Calculated properties

compound; case; method; remark; result
amorphous InGaZnO_x (In/Ga/Zn molar ratio 1/1/2); "In atom (neighbours O at 2.09, 2.10, 2.13, 2.25, 2.33 and 2.56 Å; nearest metal Zn at 3.21 Å; 3.46 Å from the defect) at interstitial H (charge 0; as H on metal; nearest metals Zn at 1.6 Å, Zn at 2.1 Å, Zn at 2.8 Å, Zn at 3.2 Å and In at 3.3 Å)"; LAK on r²SCAN geometries; "a learned potential made the glass; the structure isn't a minimum in HSE06; this form is never the stable one in HSE06"; "s-projected atomic spin population (PAW sphere) -0.001 electrons; p spin population ρp inside the atom's PAW sphere -0.001 electrons; net spin of d character in the atom's projector augmented-wave sphere 0.000 electrons"
InGaZnO4 (amorphous, low density, 5.53 g/cm³); "In atom (neighbours O at 2.04, 2.15, 2.17, 2.21 and 2.26 Å; nearest metal In at 3.07 Å; 4.82 Å from the defect) at an O vacancy (charge +1; the missing O was bonded to 1 In and 2 Ga; nearest metals Ga at 1.7 Å, In at 1.8 Å, Ga at 2.5 Å, Zn at 3.4 Å and In at 3.4 Å)"; r²SCAN; "a learned potential made the glass; this form is never the stable one in HSE06"; "s-projected atomic spin population (PAW sphere) 0.005 electrons; p spin population ρp inside the atom's PAW sphere 0.003 electrons; net spin of d character in the atom's projector augmented-wave sphere 0.001 electrons"
amorphous In-Ga-Zn oxide (In:Ga:Zn = 3:1:2); "H atom (neighbours Zn at 1.75 Å (which has 4 O), Zn at 1.90 Å (4 O); nearest O at 2.20 and 2.38 Å) with the most spin in its sphere at interstitial H (charge 0; as H on metal; nearest metals Zn at 1.7 Å, Zn at 1.9 Å, In at 2.7 Å, Ga at 3.1 Å and In at 3.3 Å)"; r²SCAN; "a learned potential made the glass; the structure isn't a minimum in HSE06; this form is never the stable one in HSE06"; s-projected atomic spin population (PAW sphere) 0.212 electrons
amorphous InGaZnO_x (In/Ga/Zn molar ratio 1/4/1); "In atom (neighbours O at 2.07, 2.11, 2.16, 2.25 and 2.37 Å; nearest metal Zn at 3.15 Å; 6.42 Å from the defect) at an O vacancy holding one H (charge 0; as H on metal; the missing O was bonded to 3 Ga; nearest metals Ga at 1.8 Å, Ga at 2.0 Å, Ga at 2.3 Å, In at 2.9 Å and Zn at 3.1 Å)"; r²SCAN; "a learned potential made the glass; the structure isn't a minimum in HSE06; this form is never the stable one in HSE06"; "s-projected atomic spin population (PAW sphere) 0.002 electrons; p spin population ρp inside the atom's PAW sphere 0.001 electrons; net spin of d character in the atom's projector augmented-wave sphere 0.001 electrons"
amorphous InGaZnO_x (In/Ga/Zn molar ratio 1/1/4); "O atom (neighbours Zn at 1.97 Å (which has 5 O), Zn at 1.97 Å (4 O), Zn at 2.00 Å (4 O); H at 2.26 Å; 2.26 Å from the defect) with the most spin in its sphere at interstitial H (charge 0; as H on metal; nearest metals Zn at 1.8 Å, Zn at 1.9 Å, Zn at 2.9 Å, Zn at 2.9 Å and Ga at 3.2 Å)"; HSE06 on r²SCAN geometries; "a learned potential made the glass; this form is never the stable one in HSE06"; "s-projected atomic spin population (PAW sphere) 0.009 electrons; p spin population ρp inside the atom's PAW sphere 0.262 electrons"
amorphous InGaZnO_x (In/Ga/Zn molar ratio 2/1/2); "O atom (neighbours Ga at 1.84 Å (which has 3 O), In at 2.12 Å (4 O), In at 2.23 Å (6 O); 3.05 Å from the defect) at an O vacancy (charge +1; the missing O was bonded to 2 In, 1 Ga and 1 Zn; nearest metals Ga at 1.8 Å, Zn at 1.9 Å, In at 2.7 Å, In at 2.7 Å and Zn at 3.3 Å)"; LAK on r²SCAN geometries; "a learned potential made the glass; this form is never the stable one in HSE06"; "s-projected atomic spin population (PAW sphere) 0.005 electrons; p spin population ρp inside the atom's PAW sphere 0.060 electrons"
amorphous indium-zinc oxide (1:5 In:Zn); "H atom (neighbours Zn at 1.74 Å (which has 4 O), Zn at 2.23 Å (4 O); nearest O at 2.25 and 2.30 Å) with the most spin in its sphere at interstitial H (charge 0; as H on metal; nearest metals Zn at 1.7 Å, Zn at 2.2 Å, Zn at 2.6 Å, In at 2.6 Å and Zn at 2.6 Å)"; r²SCAN; "a learned potential made the glass; this form is never the stable one in HSE06"; s-projected atomic spin population (PAW sphere) 0.233 electrons
amorphous In-Ga-Zn oxide (In:Ga:Zn = 2:1:1); "In atom (neighbours O at 2.12, 2.13, 2.21, 2.25, 2.25 and 2.35 Å; nearest metal Zn at 2.87 Å; 4.93 Å from the defect) at an O vacancy (charge +1; the missing O was bonded to 1 In, 1 Ga and 1 Zn; nearest metals Ga at 1.8 Å, In at 2.3 Å, Zn at 2.6 Å, Ga at 3.4 Å and Zn at 3.5 Å)"; LAK on r²SCAN geometries; "a learned potential made the glass; it may ionize in a larger cell; this form is never the stable one in HSE06"; "s-projected atomic spin population (PAW sphere) 0.004 electrons; p spin population ρp inside the atom's PAW sphere 0.002 electrons; net spin of d character in the atom's projector augmented-wave sphere 0.001 electrons"
amorphous Ga2O3; "Ga atom (neighbours O at 1.82, 1.83, 1.84 and 1.96 Å; nearest metal Ga at 2.79 Å; 2.94 Å from the defect) at interstitial H (charge 0; as unbonded H; nearest metals Ga at 2.4 Å, Ga at 2.7 Å, Ga at 2.8 Å, Ga at 2.9 Å and Ga at 3.0 Å)"; r²SCAN; "a learned potential made the glass; this form is never the stable one in HSE06"; "s-projected atomic spin population (PAW sphere) -0.001 electrons; p spin population ρp inside the atom's PAW sphere -0.001 electrons; net spin of d character in the atom's projector augmented-wave sphere 0.000 electrons"
amorphous gallium-zinc oxide (5:1 Ga:Zn); "O atom (neighbours Ga at 1.86 Å (which has 4 O), Zn at 1.94 Å (4 O), Ga at 2.03 Å (4 O); 2.26 Å from the defect) at an O vacancy holding two H (charge +1; as one H on metal and a hydroxyl; the missing O was bonded to 3 Ga; nearest metals Ga at 1.8 Å, Ga at 1.9 Å, Ga at 2.3 Å, Zn at 2.8 Å and Ga at 3.0 Å)"; LAK on r²SCAN geometries; "a learned potential made the glass; this form is never the stable one in HSE06"; "s-projected atomic spin population (PAW sphere) 0.009 electrons; p spin population ρp inside the atom's PAW sphere 0.071 electrons"
amorphous In-Ga-Zn oxide (In:Ga:Zn = 1:3:6); "Zn atom (neighbours O at 1.89, 2.07 and 2.10 Å; nearest metal Ga at 2.79 Å; 1.72 Å from the defect) at an O vacancy (charge +1; the missing O was bonded to 1 Ga and 2 Zn; nearest metals Zn at 1.7 Å, Ga at 1.7 Å, Zn at 2.3 Å, Zn at 2.6 Å and Ga at 3.3 Å)"; LAK on r²SCAN geometries; "a learned potential made the glass; this form is never the stable one in HSE06"; "s-projected atomic spin population (PAW sphere) 0.045 electrons; p spin population ρp inside the atom's PAW sphere 0.045 electrons; net spin of d character in the atom's projector augmented-wave sphere 0.010 electrons"
amorphous indium-gallium oxide (1:1 In:Ga); "Ga atom (neighbours O at 1.82, 1.85, 1.86 and 1.87 Å; nearest metal Ga at 3.05 Å; 4.58 Å from the defect) at an O vacancy (charge +1; the missing O was bonded to 3 Ga; nearest metals Ga at 1.8 Å, Ga at 2.0 Å, Ga at 2.5 Å, In at 3.4 Å and Ga at 3.9 Å)"; HSE06 on r²SCAN geometries; "a learned potential made the glass; it may ionize in a larger cell; this form is never the stable one in HSE06"; "s-projected atomic spin population (PAW sphere) 0.006 electrons; p spin population ρp inside the atom's PAW sphere 0.005 electrons; net spin of d character in the atom's projector augmented-wave sphere 0.001 electrons"
amorphous InGaZnO_x (In/Ga/Zn molar ratio 1/2/1); "Ga atom (neighbours O at 1.81, 1.84, 1.86 and 1.89 Å; nearest metal Ga at 3.01 Å; 3.99 Å from the defect) at an O vacancy (charge +1; the missing O was bonded to 3 Ga; nearest metals Ga at 1.7 Å, Ga at 1.9 Å, Ga at 2.6 Å, Ga at 3.4 Å and Zn at 3.4 Å)"; HSE06 on r²SCAN geometries; "a learned potential made the glass; this form is never the stable one in HSE06"; "s-projected atomic spin population (PAW sphere) -0.001 electrons; p spin population ρp inside the atom's PAW sphere -0.001 electrons; net spin of d character in the atom's projector augmented-wave sphere 0.001 electrons"
amorphous InGaZnO_x (In/Ga/Zn molar ratio 5/1/6); "O atom (neighbours Zn at 1.97 Å (which has 3 O), In at 2.12 Å (5 O), Zn at 2.14 Å (5 O), Zn at 2.14 Å (4 O); 2.59 Å from the defect) at interstitial H (charge 0; as H on metal; nearest metals Zn at 1.7 Å, Zn at 1.7 Å, In at 3.0 Å, Ga at 3.3 Å and Zn at 3.7 Å)"; LAK on r²SCAN geometries; "a learned potential made the glass; the structure isn't a minimum in HSE06; this form is never the stable one in HSE06"; "s-projected atomic spin population (PAW sphere) 0.005 electrons; p spin population ρp inside the atom's PAW sphere 0.129 electrons"
amorphous In-Ga-Zn oxide (In:Ga:Zn = 2:1:3); "O atom (neighbours Ga at 1.80 Å (which has 3 O), Zn at 1.97 Å (4 O), In at 2.12 Å (6 O); 2.76 Å from the defect) at an O vacancy holding one H (charge 0; as H on metal; the missing O was bonded to 2 In, 1 Ga and 1 Zn; nearest metals Zn at 2.1 Å, In at 2.2 Å, In at 2.2 Å, Ga at 2.2 Å and Zn at 3.4 Å)"; HSE06 on r²SCAN geometries; "a learned potential made the glass; this form is never the stable one in HSE06"; "s-projected atomic spin population (PAW sphere) 0.002 electrons; p spin population ρp inside the atom's PAW sphere 0.041 electrons"
amorphous indium-zinc oxide (2:1 In:Zn); "H atom (neighbours Zn at 1.75 Å (which has 4 O), In at 2.12 Å (5 O); nearest O at 2.40 and 2.56 Å) with the most spin in its sphere at interstitial H (charge 0; as H on metal; nearest metals Zn at 1.7 Å, In at 2.1 Å, Zn at 3.0 Å, Zn at 3.3 Å and In at 3.4 Å)"; r²SCAN; "a learned potential made the glass; the structure isn't a minimum in HSE06; this form is never the stable one in HSE06"; s-projected atomic spin population (PAW sphere) 0.197 electrons
amorphous indium-zinc oxide (1:1 In:Zn); "In atom (neighbours O at 2.06, 2.14, 2.15, 2.22 and 2.24 Å; nearest metal Zn at 2.90 Å; 3.84 Å from the defect) at interstitial H (charge 0; as H on metal; nearest metals Zn at 1.8 Å, Zn at 1.8 Å, Zn at 2.9 Å, Zn at 3.1 Å and In at 3.6 Å)"; HSE06 on r²SCAN geometries; "a learned potential made the glass; this form is never the stable one in HSE06"; "s-projected atomic spin population (PAW sphere) -0.003 electrons; p spin population ρp inside the atom's PAW sphere -0.002 electrons; net spin of d character in the atom's projector augmented-wave sphere 0.002 electrons"
amorphous In-Ga oxide (In:Ga = 1:2); "In atom (neighbours O at 2.04, 2.13, 2.13, 2.15 and 2.16 Å; nearest metal Ga at 3.01 Å; 4.63 Å from the defect) at an O vacancy (charge +1; the missing O was bonded to 3 Ga; nearest metals Ga at 1.8 Å, Ga at 2.0 Å, Ga at 2.2 Å, In at 3.3 Å and Ga at 3.4 Å)"; r²SCAN; "a learned potential made the glass; this form is never the stable one in HSE06"; "s-projected atomic spin population (PAW sphere) 0.003 electrons; p spin population ρp inside the atom's PAW sphere 0.002 electrons; net spin of d character in the atom's projector augmented-wave sphere 0.001 electrons"
amorphous gallium-zinc oxide (1:1 Ga:Zn); "H atom (neighbours Ga at 1.61 Å (which has 3 O), Zn at 1.68 Å (3 O); nearest O at 2.57 and 2.73 Å) at an O vacancy holding one H (charge 0; as H on metal; the missing O was bonded to 2 Ga and 1 Zn; nearest metals Ga at 1.6 Å, Ga at 2.0 Å, Zn at 2.2 Å, Ga at 3.3 Å and Ga at 3.5 Å)"; LAK on r²SCAN geometries; "a learned potential made the glass; it may ionize in a larger cell; this form is never the stable one in HSE06"; s-projected atomic spin population (PAW sphere) 0.019 electrons
amorphous indium-gallium oxide (1:5 In:Ga); "Ga atom (neighbours O at 1.88, 1.90 and 1.92 Å; nearest metal Ga at 3.08 Å; 1.9 Å from the defect) with the most spin in its sphere at an O vacancy holding one H (charge 0; as H on metal; the missing O was bonded to 1 In and 3 Ga; nearest metals Ga at 1.9 Å, Ga at 2.1 Å, In at 2.3 Å, Ga at 2.3 Å and In at 3.5 Å)"; r²SCAN; "a learned potential made the glass; it may ionize in a larger cell; this form is never the stable one in HSE06"; "s-projected atomic spin population (PAW sphere) 0.163 electrons; p spin population ρp inside the atom's PAW sphere 0.096 electrons; net spin of d character in the atom's projector augmented-wave sphere 0.008 electrons"
amorphous indium-zinc oxide (1:3 In:Zn); "Zn atom (neighbours O at 1.90, 1.94, 1.95 and 2.03 Å; nearest metal Zn at 2.92 Å; 4.0 Å from the defect) at an O vacancy holding two H (charge +1; as two H on metals; the missing O was bonded to 1 In and 3 Zn; nearest metals In at 1.9 Å, Zn at 2.1 Å, Zn at 2.2 Å, Zn at 2.4 Å and In at 3.3 Å)"; HSE06 on r²SCAN geometries; "a learned potential made the glass; the structure isn't a minimum in HSE06; this form is never the stable one in HSE06"; "s-projected atomic spin population (PAW sphere) -0.003 electrons; p spin population ρp inside the atom's PAW sphere 0.001 electrons; net spin of d character in the atom's projector augmented-wave sphere 0.010 electrons"
amorphous In-Ga-Zn oxide (In:Ga:Zn = 3:1:1); "O atom (neighbours Zn at 1.97 Å (which has 4 O), In at 2.17 Å (6 O), In at 2.18 Å (6 O), In at 2.25 Å (6 O); 2.49 Å from the defect) with the most spin in its sphere at interstitial H (charge 0; as H on metal; nearest metals Zn at 1.7 Å, In at 1.9 Å, In at 3.4 Å, In at 3.5 Å and Zn at 3.6 Å)"; HSE06 on r²SCAN geometries; "a learned potential made the glass; the structure isn't a minimum in HSE06; this form is never the stable one in HSE06"; "s-projected atomic spin population (PAW sphere) 0.006 electrons; p spin population ρp inside the atom's PAW sphere 0.239 electrons"
amorphous InGaZnO_x (In/Ga/Zn molar ratio 3/2/1); "O atom (neighbours Ga at 1.89 Å (which has 4 O), Zn at 2.12 Å (4 O), In at 2.12 Å (5 O), In at 2.20 Å (5 O); 2.66 Å from the defect) at interstitial H (charge 0; as H on metal; nearest metals Zn at 1.7 Å, Ga at 2.5 Å, In at 2.8 Å, Ga at 2.9 Å and In at 2.9 Å)"; HSE06 on r²SCAN geometries; "a learned potential made the glass; this form is never the stable one in HSE06"; "s-projected atomic spin population (PAW sphere) 0.002 electrons; p spin population ρp inside the atom's PAW sphere 0.040 electrons"
amorphous In-Ga-Zn oxide (In:Ga:Zn = 2:3:1); "In atom (neighbours O at 2.07, 2.09, 2.10, 2.14 and 2.39 Å; nearest metal Ga at 3.28 Å; 5.76 Å from the defect) at an O vacancy (charge +1; the missing O was bonded to 2 Ga and 1 Zn; nearest metals Ga at 1.8 Å, Zn at 2.1 Å, Ga at 2.2 Å, Zn at 2.8 Å and Ga at 3.2 Å)"; HSE06 on r²SCAN geometries; "a learned potential made the glass; it may ionize in a larger cell; this form is never the stable one in HSE06"; "s-projected atomic spin population (PAW sphere) 0.002 electrons; p spin population ρp inside the atom's PAW sphere 0.001 electrons; net spin of d character in the atom's projector augmented-wave sphere 0.000 electrons"
amorphous gallium-zinc oxide (1:5 Ga:Zn); "Zn atom (neighbours O at 1.90, 1.98 and 2.00 Å; nearest metal Ga at 2.68 Å; 1.94 Å from the defect) at an O vacancy (charge +1; the missing O was bonded to 1 Ga and 3 Zn; nearest metals Ga at 1.5 Å, Zn at 1.9 Å, Zn at 2.2 Å, Zn at 2.3 Å and Zn at 3.4 Å)"; r²SCAN; "a learned potential made the glass; this form is never the stable one in HSE06"; "s-projected atomic spin population (PAW sphere) 0.032 electrons; p spin population ρp inside the atom's PAW sphere 0.049 electrons; net spin of d character in the atom's projector augmented-wave sphere 0.015 electrons"
amorphous indium-zinc oxide (5:1 In:Zn); "In atom (neighbours O at 2.01, 2.19, 2.19, 2.20 and 2.47 Å; H at 1.95 Å; nearest metal Zn at 2.96 Å; 1.95 Å from the defect) at an O vacancy holding two H (charge +1; as two H on metals; the missing O was bonded to 4 In and 1 Zn; nearest metals Zn at 1.9 Å, In at 2.4 Å, In at 2.6 Å, In at 2.8 Å and In at 2.8 Å)"; r²SCAN; "a learned potential made the glass; the structure isn't a minimum in HSE06; this form is never the stable one in HSE06"; "s-projected atomic spin population (PAW sphere) 0.009 electrons; p spin population ρp inside the atom's PAW sphere 0.010 electrons; net spin of d character in the atom's projector augmented-wave sphere 0.017 electrons"
amorphous InGaZnO_x (In/Ga/Zn molar ratio 1/3/2); "In atom (neighbours O at 2.12, 2.16, 2.22, 2.24 and 2.35 Å; nearest metal Zn at 3.05 Å; 1.95 Å from the defect) with the most spin in its sphere at an O vacancy (charge +1; the missing O was bonded to 1 In and 2 Zn; nearest metals In at 2.0 Å, Zn at 2.0 Å, Zn at 2.5 Å, In at 3.4 Å and In at 3.4 Å)"; r²SCAN; "a learned potential made the glass; this form is never the stable one in HSE06"; "s-projected atomic spin population (PAW sphere) 0.103 electrons; p spin population ρp inside the atom's PAW sphere 0.073 electrons; net spin of d character in the atom's projector augmented-wave sphere 0.010 electrons"